{"compound": "LaY", "space_group": "R-3m, #166", "system": "4 GPa", "method": "SCAN", "remark": "doubtful: it includes the strain energy of another functional's geometry", "ΔH relative to P-6m2 [meV/atom]": -59.50}